DFT results

formula, space group, theory, result
KTlCdGeTe4, I222, r²SCAN+rVV10, elastic constant (C11) 61.4 GPa; elastic constant (C12) 14.0 GPa; elastic constant (C13) 13.2 GPa; elastic constant (C22) 39.0 GPa; elastic constant (C23) 17.1 GPa; elastic constant (C33) 37.9 GPa
V6GaSn, Pm-3, r2SCAN, "electrons per atom (filled shells, V 3d) 4.0; band centre from the Fermi level (filled shells, V 3d) -1.48 eV; electrons per atom (filled shells, Ga 4s) 1.2; band centre from the Fermi level (filled shells, Ga 4s) -7.11 eV; electrons per atom (filled shells, Ga 4p) 2.8; band centre from the Fermi level (filled shells, Ga 4p) -2.69 eV"
Tc5Si3, I4/mcm, r2SCAN, states at the Fermi level per eV per atom of its element (Tc 4d) 1.17; states at the Fermi level per eV per atom of its element (Si 3p) 0.12
CsK2Ag3Bi2, R-3m, r²SCAN+rVV10, field gradient Vzz (Cs) -1.64 ×10²¹ V/m²; field gradient's asymmetry (Cs) 0.00; quadrupole coupling size (Cs) 0.136 MHz; highest NQR line (Cs) 0.029 MHz; field gradient Vzz (K) 1.77 ×10²¹ V/m²; field gradient's asymmetry (K) 0.00